formula, symmetry, method, result
zirconium tin carbide MAX phase, -, PBEsol, intrinsic resistivity at 300 K 17.1 μΩ-cm
AgAuBr2Cl2, C2/c, vdW-DF-cx, cell volume per atom 25.6 Å^3/atom
Hf2CN, R-3m, r2SCAN, width of the hyperbolic energy window 0.00 eV; chroma 33; L* value 64; CIELAB red–green component 20; CIELAB b* 26; minimum plasma energy over polarizations 6.65 eV
Cs3PO2S2, Pnma, HSE06, theoretical band gap 4.64 eV